Calculated properties

With r2SCAN meta-GGA, we obtain for orthorhombic HgGaAlO₄ (Imma) a G of 56 GPa and a modulus of elasticity of 153 GPa.
With r2SCAN meta-GGA, we obtain for Zr3Mn4Si4 (Immm) a G of 98 GPa and a modulus of elasticity of 234 GPa.
With r2SCAN+rVV10, we obtain for Na₆MgCl₈ Suzuki phase a G of 16 GPa and a modulus of elasticity of 40 GPa.
Calculations on monoclinic KCu₇Ga₈O₁₆ (C2/m) with r2SCAN meta-GGA yield a G of 55 GPa and a modulus of elasticity of 148 GPa.
With r2SCAN meta-GGA, we obtain for Pd3Se (Cmcm) a G of 30 GPa and a modulus of elasticity of 81 GPa.
With r2SCAN meta-GGA, we obtain for triclinic Ca₄Zr₄Ge₇O₂₄(CO₄) (P1) a G of 56 GPa and a modulus of elasticity of 149 GPa.
Calculations on Cd(SH)Cl (P63mc) with r2SCAN+rVV10 yield a G of 7 GPa and a modulus of elasticity of 19 GPa.
With r2SCAN meta-GGA, we obtain for monoclinic Ir₁₆GaSi₁₅ (Cm) a G of 92 GPa and a modulus of elasticity of 241 GPa.
Calculations on triclinic NaAg₂₃S₈F₈ (P1) with r2SCAN meta-GGA yield a G of 9 GPa and a modulus of elasticity of 25 GPa.
With r2SCAN meta-GGA, we obtain for monoclinic TaV₂C (Cm) a G of 94 GPa and a modulus of elasticity of 241 GPa.
With r2SCAN meta-GGA, we obtain for tetragonal Hf₂ZrSb (I4̄) a G of 56 GPa and a modulus of elasticity of 145 GPa.
Calculations on trigonal Bi₂SbSe₃ (P3̄m1) with r2SCAN meta-GGA yield a G of 15 GPa and a modulus of elasticity of 37 GPa.